Simulation summary

HSE06 + transition-state theory with r2SCAN prefactors run on H_i in low-density a-InGaZnO4 (ρ = 5.24 g/cm³), independent structural model 2 with 168 atoms (remark: a learned potential made the glass; the activation energy is too high, to judge by measurements) finished: activation energy of the defect's diffusivity (charge +1, 100 to 400 °C) = 0.99 eV, log10 of the diffusivity's Arrhenius prefactor in cm²/s (charge +1, 100 to 400 °C) = -2.6